{"compound": "NiPd₂Tl", "space_group": "P4/mmm, #123", "method": "DFT-r2SCAN", "net magnetic moment [μB/atom]": 0.18}
{"compound": "MnNaO₆Si₂(001) surface", "space_group": "C2/c, #15", "system": "10.4 Å thick film", "method": "r²SCAN+rVV10", "net magnetic moment [μB/atom]": 0.40}
{"compound": "Fe₂O₆PbSn", "space_group": "Pmn2₁, #31", "method": "MS-B86bl", "remark": "not the ground state", "net magnetic moment [μB/atom]": 0.74}
{"compound": "Pd5Ni7", "system": "(100) film, about 12 Å thick ({10-12} on the underlying hexagonal axes), with Pt for the outermost Pd", "method": "DFT-PBEsol", "net magnetic moment [μB/atom]": 0.57}
{"compound": "CoCu6", "space_group": "R-3", "method": "DFT-PBEsol", "net magnetic moment [μB/atom]": 0.19}
{"compound": "CuMnTe₃Y", "space_group": "Cmcm, #63", "system": "sheet, thickness of 2 layers", "method": "DFT-HSE06", "net magnetic moment [μB/atom]": 0.83}
{"compound": "Fe₄Ni₃Pd₂Pt(110) surface", "space_group": "P4mm, #99", "system": "7.4 Å thick film", "method": "DFT-r2SCAN", "net magnetic moment [μB/atom]": 1.55}
{"compound": "RuZn3", "system": "(100) film, about 7 Å thick, with Ag for the outermost Zn", "method": "DFT-r2SCAN", "net magnetic moment [μB/atom]": 0.25}
{"compound": "Mn₃Nb₂Ti(110) surface", "space_group": "P4/mmm, #123", "system": "4.2 Å thick film", "method": "DFT-r2SCAN", "remark": "doubtful", "net magnetic moment [μB/atom]": 0.84}
{"compound": "Ni8CuAu2", "space_group": "C2/m", "method": "optPBE-vdW", "net magnetic moment [μB/atom]": 0.36}
{"compound": "CrFrK₂O₄", "space_group": "I4̄2m, #121", "method": "DFT-HSE06", "net magnetic moment [μB/atom]": 0.12}
{"compound": "Co₅CuGa₄(101) surface", "space_group": "P4/mmm, #123", "system": "11.1 Å thick film", "method": "r²SCAN+rVV10", "net magnetic moment [μB/atom]": 0.51}
{"compound": "F₄MnZn", "space_group": "P2₁/c, #14", "method": "HSEsol", "remark": "not the ground state", "net magnetic moment [μB/atom]": 0.83}
{"compound": "FeCuAl", "space_group": "P4/nmm", "method": "rVV10", "net magnetic moment [μB/atom]": 0.65}
{"compound": "DyCuSn", "space_group": "P63mc", "system": "(11-20) surface, 4.5 Å film", "method": "DFT-PBEsol", "net magnetic moment [μB/atom]": 1.60}
{"compound": "CoMnO₄", "space_group": "C2/m, #12", "method": "HISS", "net magnetic moment [μB/atom]": 0.67}
{"compound": "Br₂C₄Cs₂N₄NiPd", "space_group": "I4/mmm, #139", "method": "DFT-r2SCAN", "net magnetic moment [μB/atom]": 0.14}
{"compound": "ZrVSe4", "space_group": "P2/m", "method": "HISS", "net magnetic moment [μB/atom]": 0.21}
{"compound": "CoFe₃(100) surface", "space_group": "P4/nmm, #129", "system": "4.2 Å thick film", "method": "DFT-HSE06", "net magnetic moment [μB/atom]": 2.83}
{"compound": "Al₆FeSi₂(101̄0) surface", "space_group": "P6̄2m, #189", "system": "5.8 Å thick film", "method": "DFT-r2SCAN", "net magnetic moment [μB/atom]": 0.21}
{"compound": "Co₃Ni₂Rh", "space_group": "P3m1, #156", "method": "DFT-PBEsol", "net magnetic moment [μB/atom]": 1.14}
{"compound": "CaMnOS(100) surface", "space_group": "Cmc2₁, #36", "system": "9.4 Å thick film", "method": "DFT-HSE06", "remark": "not the ground state", "net magnetic moment [μB/atom]": 1.25}
{"compound": "Mn2As", "space_group": "F-43m", "system": "(110) surface, 5.8 Å film", "method": "DFT-PBEsol", "remark": "doubtful", "net magnetic moment [μB/atom]": 0.23}
{"compound": "AgMnSe2", "space_group": "P-3m1", "system": "(10-10) surface, 13.0 Å film", "method": "optB88-vdW", "net magnetic moment [μB/atom]": 1.00}